[r²SCAN + SOC] Bi₂Sb₂S₃ (R3̄m), conduction electrons (remark: The undoped crystal's own electrons and holes change the coefficient by 10 μV/K or more up to 10¹⁸ per cm³ at 300 K, up to 10¹⁹ at 600 K and up to 10²⁰ at 900 K, and the second set's often at heavier doping and lower temperature too. Those values hang on the gap, and on giving electrons and holes the same relaxation time. r2SCAN usually makes a gap too narrow. HSE06 gives these bands a gap of 0.20 eV): S at carrier concentration 1e+18 cm⁻³ and T = 600 K = -35 uV/K, S at carrier concentration 1e+19 cm⁻³ and T = 600 K = -129 uV/K, S at carrier concentration 1e+20 cm⁻³ and T = 600 K = -191 uV/K, S at carrier concentration 1e+21 cm⁻³ and T = 600 K = -76 uV/K
[HSE06 + SOC] Sr5Sb3F (I4/mcm), electrons: S at carrier concentration 1e+18 cm⁻³ and T = 600 K = -599 uV/K, S at carrier concentration 1e+19 cm⁻³ and T = 600 K = -402 uV/K, S at carrier concentration 1e+20 cm⁻³ and T = 600 K = -215 uV/K, S at carrier concentration 1e+21 cm⁻³ and T = 600 K = -67 uV/K
[r²SCAN + SOC] K₂Ni₃S₄ (Fddd), holes in the valence band (remark: The undoped crystal's own electrons and holes change the coefficient by 10 μV/K or more up to 10¹⁸ per cm³ at 600 K and up to 10¹⁹ at 900 K, and the second set's often at heavier doping and lower temperature too. Those values, of which some even have their sign reversed, hang on the gap, and on giving electrons and holes the same relaxation time. r2SCAN usually makes a gap too narrow. HSE06 gives these bands a gap of 2.20 eV): S at carrier concentration 1e+18 cm⁻³ and T = 600 K = 726 uV/K, S at carrier concentration 1e+19 cm⁻³ and T = 600 K = 550 uV/K, S at carrier concentration 1e+20 cm⁻³ and T = 600 K = 352 uV/K, S at carrier concentration 1e+21 cm⁻³ and T = 600 K = 153 uV/K
[HSE06 + SOC] ordered PtTe₀.₅Se₁.₅ (C2/m), holes in the valence band: S at carrier concentration 1e+18 cm⁻³ and T = 600 K = -84 uV/K, S at carrier concentration 1e+19 cm⁻³ and T = 600 K = 158 uV/K, S at carrier concentration 1e+20 cm⁻³ and T = 600 K = 226 uV/K, S at carrier concentration 1e+21 cm⁻³ and T = 600 K = 50 uV/K
[r²SCAN + SOC] Sb₂Se₂S (R3m), conduction electrons (remark: The undoped crystal's own electrons and holes change the coefficient by 10 μV/K or more up to 10¹⁸ per cm³ at 600 K and up to 10¹⁹ at 900 K, and the second set's often at heavier doping and lower temperature too. Those values hang on the gap, and on giving electrons and holes the same relaxation time. r2SCAN usually makes a gap too narrow. HSE06 gives these bands a gap of 0.55 eV): S at carrier concentration 1e+18 cm⁻³ and T = 600 K = -266 uV/K, S at carrier concentration 1e+19 cm⁻³ and T = 600 K = -261 uV/K, S at carrier concentration 1e+20 cm⁻³ and T = 600 K = -115 uV/K
[HSE06 + SOC] InGeS3 (C2/m), electrons: S at carrier concentration 1e+18 cm⁻³ and T = 600 K = -547 uV/K, S at carrier concentration 1e+19 cm⁻³ and T = 600 K = -352 uV/K, S at carrier concentration 1e+20 cm⁻³ and T = 600 K = -175 uV/K, S at carrier concentration 1e+21 cm⁻³ and T = 600 K = -42 uV/K
[r²SCAN + SOC] Ca₃Sn₂O₇ (Cmc2₁), conduction electrons: S at carrier concentration 1e+18 cm⁻³ and T = 600 K = -482 uV/K, S at carrier concentration 1e+19 cm⁻³ and T = 600 K = -287 uV/K, S at carrier concentration 1e+20 cm⁻³ and T = 600 K = -117 uV/K
[r²SCAN + SOC] hexagonal LaBr3 (P63/m), electrons (remark: The electrons are so heavy that they may hop rather than move in bands, which the calculation assumes): S at carrier concentration 1e+18 cm⁻³ and T = 600 K = -913 uV/K, S at carrier concentration 1e+19 cm⁻³ and T = 600 K = -714 uV/K, S at carrier concentration 1e+20 cm⁻³ and T = 600 K = -516 uV/K, S at carrier concentration 1e+21 cm⁻³ and T = 600 K = -317 uV/K